First-principles data

We ran r2SCAN+rVV10 on a neutral silver-site vacancy (V_Ag) in AgInTeSe (I212121) and found that its change of the net moment by a vacancy is 0.00 μB.

When rhodarsenide (Rh2As) is calculated with DFT-PBEsol, the net moment is 0.0 μB/atom.

We ran DFT-r2SCAN on a (110) slab of zinc-blende MgSe (F-43m) and found that its surface energy is 0.5 J/m2.

We ran DFT-HSE06 on CdSbP (C2) and found that its calculated least direct gap is 1.36 eV.

When Zn8Ti7OsN16 (P1) is calculated with r2SCANh, the density is 5.56 g/cm³ and the energy above competing phases is 84 meV/atom.

We ran G0W0 from r2SCAN on PbTi2O6 (Pbcn) and found that its calculated band gap by G0W0 is 3.29 eV.

When a (100) slab of Nb3Ir (Pm-3n) is calculated with DFT-r2SCAN (remark: on the Nb side of (100), with the saddle 0.76 eV below the gas), the barrier to splitting gaseous H2O in r2SCAN is 0.00 eV.

When In2SnS4 (C2/m) is calculated with DFT-HSE06, the calculated band gap is 0.8 eV.

We ran DFT-r2SCAN on the (001) surface of Ag2MgSiSe4 (I-42m) and found that its surface energy is 0.3 J/m2.

When Mg2Ga2Se5 (P-3m1) is calculated with r2SCAN+rVV10, the volume is 23 Å³/atom.

When Hf2CN (R-3m) is calculated with DFT-r2SCAN, the bulk modulus is 259 GPa.

We ran DFT-r2SCAN on Sr2Ge3 (Cmcm) and found that its net moment is 0.0 μB/atom.

We ran r2SCANh on GaAlN2 (Pna21) and found that its calculated least direct gap is 4.38 eV, its calculated band gap with spin-orbit coupling is 4.38 eV, its density is 4.79 g/cm³ and its energy above competing phases is 2 meV/atom.

When CeCo3Ga2 (P-62m) is calculated with DFT-r2SCAN, the energy of formation is -0.3 eV/atom.

When a (0001) slab of CsScW2O8 (P-3m1) is calculated with RPBE (remark: relaxed again to a c axis 9% longer than its try's), the adsorption energy of H by RPBE is 1.57 eV.

When Ag2HfF6 (P-62m) is calculated with DFT-r2SCAN, the volume is 12 Å³/atom.

When AgBiW2O8 (C2/m) is calculated with DFT-HSE06, the static permittivity is 30.

We ran derived from HSE06, and from the study of doping limits (r2SCAN, against HSE06's band edges) on Ga2Te5 (I4/m) and found that its span between the two doping limits is 1.12 eV.

We ran DFT-HSE06 on Fe4Ti2O9 (Cc) and found that its calculated least direct gap is 1.14 eV.

When a (210) slab of Ca3PdN (Pm-3m) is calculated with r2SCAN+rVV10, the surface energy is 1.0 J/m2.

When YCu4Al2 (I4/mmm) (face: (1 1 0)) is calculated with DFT-r2SCAN, the surface energy of the lowest termination of (110) is 1.40 J/m² and the work function of the lowest termination of (110) is 4.37 eV.

We ran DFT-r2SCAN on Sr5Ag2O8 (I4/mmm) and found that its net moment is 0.0 μB/atom.

We ran DFT-r2SCAN on the dilute limit of In doping in W31In (Fm-3m) and found that its heat of solution of the dopant is 1.87 eV, its heat of solution of the dopant at saturation is 1.87 eV, its change of volume by one atom of the dopant is 3.4 Å³ and its binding energy of the dopant with a vacancy is 0.75 eV.

When a (121) slab of BaPd3Sn (Imma) is calculated with DFT-r2SCAN, the surface energy is 0.9 J/m2.

We ran DFT-r2SCAN on a (111) slab of Hf2MoIn (Fm-3m) and found that its surface energy is 2.0 J/m2.

We ran DFT-r2SCAN on a (011) slab of Ca6Ag2Al (Immm) and found that its surface energy is 0.7 J/m2.

We ran DFT-HSE06 on ZrTaN3 (Pnma) and found that its volume is 11 Å³/atom.

We ran DFT-r2SCAN on a (10-11) slab of HfPdGa (P-62m) and found that its surface energy is 1.8 J/m2.

When Ti6Ni7Al16 (Fm-3m) is calculated with DFT-r2SCAN, the shear modulus is 104 GPa and the Young's modulus is 251 GPa.

When the (010) surface of Ir2Si (Pnma) is calculated with DFT-PBEsol, the work function is 5.2 eV.

When a (111) slab of V2Fe3Pt3 (Pmmm) is calculated with DFT-r2SCAN, the work function is 4.4 eV.

When a gallium atom occupying a selenium lattice site (Ga_Se) in YNbO2(SeO3)2 (Cmce) is calculated with the study of a defect (r2SCAN, along one configuration coordinate), the width of the defect's emission band at half its height, at 300 K is 0.50 eV and the defect's Huang-Rhys factor is 8.6.